## Rb2LiAlF6 [P63mc]
evGW0 results
calculated electronic band gap: 12.73 eV